Within hybrid DFT (HSE06), cubic YNiSb(100) surface (space group F-43m) (terminated by YSb over Ni, from the bulk band edges) is found to have a valence band maximum below the vacuum level of 3.41 eV.

Within DFT (r2SCAN), orthorhombic Cu2CdGeSe2S2(010) surface (space group Fmm2) (terminated by a half layer of Cu over Se, from the bulk band edges) is found to have a valence band maximum below the vacuum level of 5.35 eV.

The (10-1) surface of La2ScRhO6 (space group P21/c) (ending in 2 O over O, from the bulk band edges) was studied in DFT (r2SCAN), where its valence band maximum below the vacuum level equals 4.51 eV.

The (10-11) surface of CaMgMnF6 (space group P-31c) (ending in F (out of MgF) over F, Mn and MgF, from the bulk band edges) was studied in r²SCAN+U, where its valence band maximum below the vacuum level equals 6.91 eV.

Within DFT (r2SCAN), triclinic ZnMoO4(010) surface (space group P-1) (terminated by a half layer of O over ZnO (out of Zn2MoO2), Mo, O, a half layer of O and 2 O, from the bulk band edges) is found to have a valence band maximum below the vacuum level of 7.86 eV.

Within DFT (r2SCAN), tetragonal Sr2ScO3F(100) surface (space group P4/nmm) (terminated by Sr2ScO3F over Sr2ScO3F, from the bulk band edges) is found to have a valence band maximum below the vacuum level of 4.35 eV.

rhombohedral Sr6CaZr(BO3)6(10-11) surface (space group R-3) (terminated by O over B, from the bulk band edges) was studied in hybrid DFT (HSE06), where its valence band maximum below the vacuum level equals 7.67 eV.

ullmannite-type IrSbS(110) surface (terminated by S over Ir, from the bulk band edges) was studied in hybrid DFT (HSE06), where its valence band maximum below the vacuum level equals 5.74 eV.

Within r²SCAN+rVV10, chalcopyrite CdGeAs2(101) surface (terminated by a half layer of As over Cd, from the bulk band edges) is found to have a valence band maximum below the vacuum level of 4.60 eV.

monoclinic RhSiTe(010) surface (space group P21/c) (terminated by Si over Te, from the bulk band edges) was studied in hybrid DFT (HSE06), where its valence band maximum below the vacuum level equals 5.57 eV.

Within DFT (r2SCAN), the (10-11) surface of BiRu2O6 (space group P-31m) (ending in O over O and Ru, from the bulk band edges) is found to have a valence band maximum below the vacuum level of 5.93 eV.

Within hybrid DFT (HSE06), the (11-1) surface of Be2Ge2As3P (space group C2) (ending in GeAs over BeAs, from the bulk band edges) is found to have a valence band maximum below the vacuum level of 5.47 eV.

Within r²SCAN+rVV10, the (101) surface of AgAlTe2 (space group I-42d) (ending in Ag over Te, from the bulk band edges) is found to have a valence band maximum below the vacuum level of 5.29 eV.

Within hybrid DFT (HSE06), orthorhombic Ba2SnS4(110) surface (space group Ama2) (terminated by S over S and S, from the bulk band edges) is found to have a valence band maximum below the vacuum level of 6.75 eV.

Within hybrid DFT (HSE06), trigonal ordered Mg0.2Zn0.8S(10-10) surface (space group P3m1) (terminated by Zn5S5 over Mg2Zn3S5, from the bulk band edges) is found to have a valence band maximum below the vacuum level of 6.94 eV.

Within r²SCAN+rVV10, trigonal InGeSe3(10-12) surface (space group P-31m) (terminated by Se over Se, InGe, Se and Se, from the bulk band edges) is found to have a valence band maximum below the vacuum level of 5.98 eV.

Within hybrid DFT (HSE06), monoclinic KCu2H3Se2O10(11-2) surface (space group C2/m) (terminated by a half layer of O over O (out of HO2), KSe (out of KCuHSe2O2), O (out of HO2), a half layer of O and Cu, from the bulk band edges) is found to have a valence band maximum below the vacuum level of 8.22 eV.

rhombohedral B4C(0001) surface (terminated by a half layer of C over 3 B, from the bulk band edges) was studied in hybrid DFT (HSE06), where its valence band maximum below the vacuum level equals 6.68 eV.

Within hybrid DFT (HSE06), triclinic BaAg2GeSeS3(1-11) surface (space group P1) (terminated by 2 S over BaAg2Ge, from the bulk band edges) is found to have a valence band maximum below the vacuum level of 5.19 eV.

monoclinic BaSc4Si5O17(010) surface (space group P21/m) (terminated by a half layer of O over ScO, from the bulk band edges) was studied in DFT (r2SCAN), where its valence band maximum below the vacuum level equals 7.94 eV.

monoclinic Ca3Al2N4(010) surface (space group P21/c) (terminated by N over CaAl, from the bulk band edges) was studied in DFT (r2SCAN), where its valence band maximum below the vacuum level equals 3.42 eV.

Within hybrid DFT (HSE06), monoclinic La2W3O12(010) surface (space group C2/c) (terminated by 4 O over 2 O, from the bulk band edges) is found to have a valence band maximum below the vacuum level of 8.54 eV.

The (11-1) surface of CaFe2Si4O12 (space group C2) (ending in Ca0.5O (out of CaO) over Si, from the bulk band edges) was studied in r²SCAN+U, where its valence band maximum below the vacuum level equals 7.44 eV.

Within hybrid DFT (HSE06), tetragonal CuAl2AsSe2(100) surface (space group I-4m2) (terminated by CuAl2AsSe2 over CuAl2AsSe2, from the bulk band edges) is found to have a valence band maximum below the vacuum level of 5.67 eV.

Within hybrid DFT (HSE06), hexagonal BaNb4O11(10-10) surface (space group P6322) (terminated by a half layer of Nb2O2 over 2 O and 2 O, from the bulk band edges) is found to have a valence band maximum below the vacuum level of 9.21 eV.

orthorhombic AgCuPO4(010) surface (space group Pbca) (terminated by AgCuO2 over O, from the bulk band edges) was studied in DFT (r2SCAN), where its valence band maximum below the vacuum level equals 7.00 eV.

Within hybrid DFT (HSE06), tetragonal NdMnPO(102) surface (space group P4/nmm) (terminated by MnO over P, from the bulk band edges) (remark: 4f levels left out) is found to have a valence band maximum below the vacuum level of 4.28 eV.

Within DFT (r2SCAN), rhombohedral Ag6VF12(10-11) surface (space group R-3) (terminated by AgF2 over Ag, from the bulk band edges) is found to have a valence band maximum below the vacuum level of 6.29 eV.

Within hybrid DFT (HSE06), trigonal Ba2SrO3(10-11) surface (space group P-3m1) (terminated by a half layer of Ba over O and Sr, from the bulk band edges) is found to have a valence band maximum below the vacuum level of 3.72 eV.

Within DFT (r2SCAN), orthorhombic SrB4O7(100) surface (space group Pmn21) (terminated by a half layer of SrO over B, from the bulk band edges) is found to have a valence band maximum below the vacuum level of 5.32 eV.

The (100) surface of BaV4O9 (space group P2/c) (ending in half a plane of Ba over O, from the bulk band edges) was studied in hybrid DFT (HSE06), where its valence band maximum below the vacuum level equals 4.53 eV.

Within hybrid DFT (HSE06), tetragonal Mg2TiO4(100) surface (space group P4122) (terminated by 2 O over 2 Ti, from the bulk band edges) is found to have a valence band maximum below the vacuum level of 8.07 eV.